First-principles data

tetragonal Ag<sub>6</sub>Al<sub>2</sub>Re [I4/mmm, tetragonal], (107) surface | PBEsol | surface energy: 1.29 J/m²
triclinic GeHg<sub>10</sub>S<sub>8</sub>Se<sub>4</sub>Tc [P1, triclinic], (1-11) surface | r²SCAN+rVV10 (remark: perhaps lowered by a distortion) | surface energy: 0.29 J/m²